Simulation summary

Formula, System, Functional, Remark, Vertical ionization energy [eV], Adiabatic ionization energy (the cation is rearranged) [eV], Vertical electron affinity [eV], Adiabatic electron affinity [eV], Anion vertical detachment energy [eV]
gaseous Ti(NEtMe)2, name: bis(ethylmethylamido)titanium, r2SCAN-D4//ωB97X-D3(BJ), not checked against measurements, 5.75, 5.26, 0.13, 0.17, 0.23